Computed values

* Cu<sub>3</sub>NiZn<sub>4</sub> intermetallic in No. 139: GGA-PBEsol crystal density 8.732 g/cm3, mean nearest-neighbour distance 2.547 Å, lattice parameter a 5.314 Å, cell length c 6.881 Å, mean interatomic distance between copper and its 12 nearest neighbouring atoms 2.584 Å, mean interatomic distance between nickel and its 12 nearest neighbouring atoms 2.584 Å
* BaSrTiSnO6 in Pmm2: DFT-LDA crystal density 6.417 g/cm3, mean nearest-neighbour distance 2.092 Å, lattice parameter a 5.593 Å, b 5.616 Å, cell length c 4.017 Å, mean interatomic distance between barium and its 12 nearest neighbouring atoms 2.830 Å
* InGa2N3 in P63/mcm: rev-vdW-DF2 crystal density 4.768 g/cm3, mean nearest-neighbour distance 1.887 Å, lattice parameter a 5.755 Å, cell length c 7.193 Å, mean interatomic distance between gallium and its 3 nearest neighbouring atoms 1.852 Å
* Mo3ReS5Te2Se in Pm: rev-vdW-DF2 crystal density 6.745 g/cm3, mean nearest-neighbour distance 2.472 Å, lattice parameter a 5.627 Å, b 3.269 Å, cell length c 12.97 Å, β (conventional cell) 91.51 deg